Task: estimate the DFT (r2SCAN) result for Sc₂MgZnSi₂ [Immm, no. 71].
Answer: bulk modulus 87 GPa

Task: estimate the DFT (r2SCAN) result for Cr₄FeGaSi₂ [I4/mcm, no. 140].
Answer: largest atomic moment 2.71 μB, magnetisation 0.38 T, size of the spin polarisation at Fermi level 20 % and lead of parallel spins over the best other order -171 meV per magnetic atom

Q: What does DFT-PBE give for Cs₃MnTe₃ [P6₃/m, no. 176]?
A: The energy of formation is -0.7 eV/atom.

Task: estimate the rev-vdW-DF2 result for PdIn₂I₈ [C2/m, no. 12].
Answer: energy of formation -0.4 eV/atom

Q: What does DFT (r2SCAN) give for NaFe₂O₄ [Cm, no. 8]?
A: The energy of formation is -1.6 eV/atom.

Task: estimate the DFT (r2SCAN) result for Tl5Fe3O7 [P1].
Answer: energy of formation -1.1 eV/atom

Task: estimate the r2SCAN+rVV10 result for K₂GaF₅ [P4/mmm, no. 123].
Answer: energy of formation -3.1 eV/atom

Task: estimate the DFT (r2SCAN) result for MnHfF₆ [R3̄, no. 148].
Answer: volume 16 Å³/atom

Q: What does DFT (r2SCAN) give for Na₃VO₄ [I4̄3m, no. 217]?
A: The density is 3.05 g/cm³ and the cohesive energy is 4.67 eV/atom.
As measured, Na3VO4 (cubic) has a density of 2.722 g/cm³.

Task: estimate the DFT (r2SCAN) result for ThPtP [P6̄m2, no. 187].
Answer: volume 20 Å³/atom

Task: estimate the DFT-PBE result for Ni₂BeSi₂ [P3̄m1, no. 164].
Answer: density 5.27 g/cm³, energy above competing phases -32 meV/atom, cohesive energy 4.93 eV/atom and states at Fermi level 0.23 per eV per atom

Task: estimate the r2SCAN+U result for Tl₂NiPdF₆ [P4/mmm, no. 123].
Answer: volume 15 Å³/atom

Task: estimate the hybrid DFT (HSE06) result for CsRbTe₂ [Pmc2₁, no. 26].
Answer: theoretical least direct gap 1.85 eV

Task: estimate the r2SCAN+rVV10 result for Bi₂MnTe₄ [R3̄m, no. 166].
Answer: density 7.30 g/cm³, energy above competing phases 9 meV/atom and cohesive energy 2.99 eV/atom

Q: What does DFT (r2SCAN) give for Mn₂Rh₃As [P3̄m1, no. 164]?
A: The largest atomic moment is 3.93 μB, the magnetisation is 1.39 T, the size of the spin polarisation at Fermi level is 99 % and the lead of parallel spins over the best other order is 52 meV per magnetic atom.

Task: estimate the DFT (r2SCAN) result for AlNb₃O₆ [C2/m, no. 12].
Answer: energy of formation -2.6 eV/atom